Formula, Symmetry, Case, Method, Remark, Result
SnSiO₄, "I4₁md, #109", -0.5% strain applied along the [001] axis, PBE, -, cell volume per atom 10 Å3/atom
ScInN₂, "P4/mmm, #123", -1% strain applied along the [110] axis, r²SCAN, -, lattice parameter along the a axis 3.226 Å; lattice parameter c 4.638 Å; theoretical density 6.459 g cm⁻³; average distance from each atom to its closest neighbor 2.267 Å; d_min(Sc–first shell) 2.267 Å; distance from Sc to its farthest first-shell neighbor 2.319 Å
Cu₂InAlO₄, "P3̄m1, #164", -, SevenNet-0 (machine-learned potential), -, cell volume per atom 12 Å3/atom
TaVNbCN₂, "Amm2, #38", -, LDA, -, N(E) within ~0.4 eV of E_F 0.315 states/eV per atom
BiAlO₃, "P4mm, #99", -, WC, -, cell volume per atom 12 Å3/atom
Ni2GeSi, Pmn21, -1% uniaxial strain along [010], PBEsol, -, cell volume per atom 12 Å3/atom
Pb3SnSeTe3, P4/mmm, -, PET-OMAD-S (machine-learned potential), -, cell volume per atom 32 Å3/atom
MoPt2-type VNi₂, -, "+4.5% strain along the [100] axis, no transverse cell relaxation", PBEsol, -, N(E) within ~0.2 eV of E_F 0.939 states/eV per atom; average v_F 3.097 10⁵ m/s; E(ε) − E(0) 21.31 meV atom⁻¹; applied uniaxial stress (σ > 0 for tension) 12.68 GPa
V3AgO6, P2, -, PBE+U, -, formation energy -2.1 eV atom⁻¹
CaPbAl₄Te₈, "P422, #89", -, PET-MAD-S 1.6 (machine-learned potential), -, cell volume per atom 32 Å3/atom
GeBiSb₃Te₇, "P3m1, #156", -, r2SCAN+rVV10, -, formation energy -0.1 eV atom⁻¹
ZrTiGe₂, "Pmma, #51", (001) plane strained biaxially by -1%, SCAN, -, N(E) within ~0.4 eV of E_F 0.439 states/eV per atom
SnSi₂O₆, "C2, #5", "+2.4% (100) biaxial strain, out-of-plane dimension fixed", PBEsol, -, conduction-band effective mass 0.59 m_e
BAlP₂, "P3m1, #156", -, rev-vdW-DF2, -, conduction-band effective mass 0.29 m_e
HfGeTi₂O₈, "Pmm2, #25", "-3% (001) biaxial strain, out-of-plane dimension fixed", r2SCAN+rVV10, -, hole effective mass (harmonic mean over directions) 2.113 m_e; E(ε) − E(0) 32.40 meV atom⁻¹; average in-plane stress (σ_xx + σ_yy)/2 (tensile > 0) -16.93 GPa
HfSiCSn, P3m1, -, PBE, -, theoretical density 7.663 g cm⁻³; average distance from each atom to its closest neighbor 2.278 Å; lattice parameter along the a axis 3.258 Å; lattice parameter c 15.90 Å; average distance from the Hf site to the atoms in its nearest-neighbour shell 2.784 Å
TiGe, "P6₃/mmc, #194", -, r²SCAN, -, average v_F 3.345 10⁵ m/s
GaAlAsSb, P3m1, -1% biaxial strain in the (0001) plane, PET-OMAD-S (machine-learned potential), -, cell volume per atom 25 Å3/atom
MgSiO₃, "R32, #155", -, rigid-ion Morse (force field), -, lowest optical phonon frequency at Γ (imaginary shown as negative) 177.8 cm⁻¹
InGaTe₃, "P6₃/mmc, #194", -, r²SCAN, doubtful, Hill-averaged shear modulus G_H 10.68 GPa; E_VRH 29.68 GPa; C11 59.57 GPa; C12 52.69 GPa; C13 23.53 GPa; C33 82.65 GPa
Al₃PAs₂, "I4̄m2, #119", -, GW (G0W0 from PBE), -, calculated energy band gap 2.1 eV
HfSi₃O₈, "R3m, #160", keeping the GeSi₃O₈ lattice, HSE06@PBE, -, calculated energy band gap 6.2 eV
Ag₂SiF₆, "Fm3̄m, #225", -, PBEsol, -, incompressibility 45 GPa
Cd5Zn5S2Te8, Cm, +1% biaxial strain in the (100) plane, PBEsol, -, conduction-band effective mass 0.08 m_e